Simulation summary

## polar orthorhombic (Pca21) Hf0.75Zr0.25O2 with Ba on 6.25% of the cation sites and compensating vacancies on 3.12% of the O sites, stress-free, one quasi-random Hf23Zr7Ba2O62 cell, single domain, axis 1 the long one and 3 along the polarization as counted from fluorite
LDA results
remark: not checked against measurements
e33 piezoelectric coefficient: -1.69 C/m2
e31 piezoelectric coefficient: -1.21 C/m2
e32 piezoelectric coefficient: -1.78 C/m2
e15 piezoelectric coefficient: -0.19 C/m2
e24 piezoelectric coefficient: 0.53 C/m2

## MgZnO<sub>2</sub>, Pmc2₁ phase, with 6.25% of Mg replaced by Ge (1.3 × 10^21 cm^-3), ordered alloy, periodic array of neutral dopants, at the undoped r2SCAN lattice
r²SCAN results
remark: not checked against measurements
mean lattice strain Δa/a on cell relaxation: 0.210 %
ε<sub>a</sub>, dopant-induced strain along a with the cell relaxed: -0.177 %
lattice strain along b if the cell were freed: -0.238 %
eigenstrain along the c axis: 1.045 %
linear lattice strain per unit dopant concentration: 1.59 Å³
theoretical bandgap variation arising from impurity-induced lattice strain alone: -0.035 eV

## decomposition of SiHCl<sub>3</sub>* to SiCl<sub>3</sub>* + H* over silicon-terminated NbSi<sub>2</sub>(10-12) with preadsorbed chlorine (9.1 atoms/nm²), 1.53 nm² cell
harmonic transition-state theory on rev-vdW-DF2 results
remark: this method missed its lab check on clean surfaces' barriers; the layer has a lower arrangement that the search missed; the surface itself rearranges; counts from the reactant's rearranged layer; the top may be too high, as its layer is in a higher form than the reactant's; the search may have missed a lower arrangement of the layer; may include a further rebuilding of the surface; may be too fast, as any rise to the separated fragments isn't counted
log10 of the reactive sticking coefficient at 300 °C, neglecting site blocking by the layer: -15.7

## H<sub>2</sub>O<sub>2</sub> oxidation of the Si-Si bond in SiH<sub>3</sub>-SiH<sub>3</sub>, a cluster model of silicon, in water, 6 further explicit waters, etchant at 1 mol/L, an alternative to the lowest path found, one-step oxidation
ωB97M-V/C-PCM//B3LYP-D4 results
remark: this method missed its lab check
Gibbs free energy barrier at 25 °C (largest rise from the reactants or any preceding minimum): 140.1 kJ/mol

## Al<sub>0.5</sub>Ga<sub>0.5</sub>N (10-10) surface, otherwise clean, reaction NH3(g) + CH3* → NH2* + CH4(g) (exchange with a surface group; the molecule's H atom bonds to the surface group's C atom, and the rest of the molecule stays on the surface) at a surface Ga atom, a neighbouring N bears H, 1.27 nm² cell
rev-vdW-DF2//r2SCAN+rVV10 results
remark: not checked against measurements; a higher saddle may lie on the way; one random arrangement of the alloy; the barrier may be largely the molecule's release from another site; the saddle covers only a later part of the step; the saddle covers only part of the step
reverse barrier from the adsorbed products: 0.58 eV

## cassiterite (SnO<sub>2</sub>), F–N complex (FO–NO), charge +1, spin 1/2, about C2v symmetry, nucleus: O with 3 Sn at 2.07 Å, 2.94 Å from the atom with the most spin, mean of 4 alike
HSE06 results
¹⁷O A<sub>iso</sub>: -0.18 MHz
uniaxial hyperfine constant b of the oxygen-17 nucleus (A∥ = a + 2b): -1.55 MHz
¹⁷O nuclear quadrupole coupling e²Qq/h: 6.41 MHz
nuclear quadrupole coupling asymmetry η: 0.09
Voronoi spin population of the atom: 0.006 electrons
spin-up minus spin-down p occupation in the atom's PAW sphere: 0.005 electrons

## monoclinic HfO<sub>2</sub> (space group P2<sub>1</sub>/c, no. 14), F–Lu complex (FO–LuHf), in its lowest form at each charge
HSE06 results
remark: not checked against measurements
(+/0) donor level above the valence band: 0.24 eV
dε(+1/0)/dP, referenced to the VBM: 0 meV/GPa
d[E<sub>C</sub> − ε(+1/0)]/dP: 1 meV/GPa

## Si<sub>2</sub>CN<sub>4</sub> (space group Aea2, no. 41), Fe interstitial (Fe<sub>i</sub>)
DD-RSH-CAM results
d<sub>NN</sub>(Fe–N) at q = +3: 2.04 angstrom
d<sub>NN</sub>(Fe–N) at q = +2: 2.14 angstrom
d<sub>NN</sub>(Fe–N) at q = +1: 2.03 angstrom
d<sub>NN</sub>(Fe–C) at q = -1: 2.03 angstrom
d<sub>NN</sub>(Fe–C) at q = -3: 2.01 angstrom
d<sub>NN</sub>(Fe–C) at q = -4: 2.05 angstrom

## gas-phase oxidative addition IrCp(CO) + GeH4 → IrH(GeH3)Cp(CO)
PBE0-D3(BJ)//ωB97X-D3(BJ) results
remark: the same calculation in ωB97M-V missed its lab check on activation energies; strong spin-orbit coupling is left out
enthalpy barrier at 298 K with respect to the free reactants on the triplet potential energy surface: 0.4 kJ/mol

## VSi<sub>2</sub> (space group P6<sub>2</sub>22, no. 180), O<sub>i</sub> diffusion, in the fastest direction, within the (001) plane
PBEsol + harmonic transition-state theory on rescaled r2SCAN geometries and vibrations results
remark: not checked against measurements; a lower path may have been missed
log10 of the diffusion coefficient in m²/s at 100 °C: -11.2
log10 of the diffusion coefficient in m²/s at 400 °C: -9.5
log10 of the diffusion coefficient in m²/s at 800 °C: -8.6
diffusion E<sub>a</sub> (local Arrhenius slope, 400 °C): 0.29 eV
common logarithm of the diffusion frequency factor D₀ in m²/s at 400 °C: -7.3

## wurtzite GaN (space group P63mc), Fe on Ga's site next to Sc on Ga's site, charge +1, spin 2, about C1 symmetry, nucleus: Ga with 4 N at 1.93 to 2.00 Å, 3.18 Å from the atom with the most spin
r2SCAN on HSE06 geometries results
remark: the isotropic part lacks core polarization; in a test radical the isotropic part was over 25% off the all-electron value
Fermi contact term for ⁶⁹Ga: 17.7 MHz
dipolar hyperfine coupling T(⁶⁹Ga) (A∥ = A<sub>iso</sub> + 2T): 1.68 MHz

## amorphous multicomponent oxide with In, Ga and Zn cations in a mole ratio of 2:1:1, Ga atom (with a share of the trapped electrons; neighbours O at 1.85, 1.90 and 1.94 Å; nearest metal In at 2.61 Å; 1.68 Å from the defect) at an O vacancy (charge 0; the missing O was bonded to 1 In and 2 Ga; nearest metals In at 1.6 Å, Ga at 1.7 Å, Ga at 2.2 Å, Zn at 3.4 Å and Zn at 3.5 Å)
r2SCAN ΔSCF results
remark: not checked against measurements; a learned potential made the glass
Ga 2p binding energy relative to the average for gallium in the defect-free film: -0.77 eV

## amorphous In-Ga mixed oxide with a molar In-to-Ga ratio of 2:1, O atom (bonded to 2 In and 1 Ga; to 3 In and 1 Ga without the defect; 2.75 Å from the defect) at an O vacancy (charge +2; the missing O was bonded to 2 In and 1 Ga; nearest metals Ga at 2.0 Å, In at 2.0 Å, In at 2.5 Å, In at 3.4 Å and In at 3.4 Å)
r²SCAN results
remark: not checked against measurements; a learned potential made the glass; without the cell's charged background, about 0.2 eV higher per unit of positive charge; with the core hole its sign may differ
initial-state O 1s core-level binding energy shift relative to the O average in the defect-free film: -0.16 eV
initial-state O 1s core-level binding energy shift relative to the same atom in the defect-free structure: 0.58 eV

## heavily zinc-doped 3C-SiC (F-43m, doping concentration 1.5×10²¹ cm⁻³, 3.12% Si-site substitution), periodic array of neutral dopants, at the undoped r2SCAN lattice, no spin-orbit coupling
r²SCAN results
remark: not checked against measurements; its carriers are neither clearly free nor bound; the valence band edge is ill-defined
theoretical average energy of the next-to-lowest minority-spin dopant-induced band in the gap, from the valence band edge: 0.48 eV
theoretical lower edge of the second-lowest minority-spin impurity band in the band gap relative to the VBM: 0.37 eV
theoretical top of the second-lowest minority-spin impurity band in the band gap, measured from the valence-band maximum: 0.60 eV
occupation of the second-lowest minority-spin in-gap impurity band: 4 %
percentage of the second-lowest minority-spin in-gap impurity band on Zn: 16 %
percentage of the second-lowest-energy minority-spin dopant-induced gap band residing on atoms next to zinc: 37 %

## clean RuAl(110) slab, surface Al atom (bonded to 6 Ru and 4 Al, and to 2 C and Co of the adsorbate; 0.2 Å below the adsorbate-free surface's top heavy atom) beside intact adsorbed dicobalt hexacarbonyl tert-butylacetylene, coverage 1.00 per nm²
r2SCAN on r2SCAN+rVV10 geometries results
remark: partly dissociated, with a bond stretched by over 18%; at best metastable, as a reacted form is lower
Bader atomic charge q(Al) in the electronic ground state: 2.04 e
Al Bader charge (core-hole state, incl. hole charge): 0.73 e

## CdSe (space group F-43m, no. 216), in tension along [100], other stresses relaxed
r²SCAN results
remark: past the first instability in r2SCAN
ε<sub>trans</sub> along [010] at ε<sub>axial</sub> = +27.5%: -9.1 %
ε<sub>trans</sub> along [010] at ε<sub>axial</sub> = +30%: -9.6 %
ε<sub>trans</sub> along [010] at ε<sub>axial</sub> = +32.5%: -10.1 %
ε<sub>trans</sub> along [010] at ε<sub>axial</sub> = +35%: -10.6 %
ε<sub>trans</sub> along [010] at ε<sub>axial</sub> = +37.5%: -10.9 %
ε<sub>trans</sub> along [010] at ε<sub>axial</sub> = +40%: -11.3 %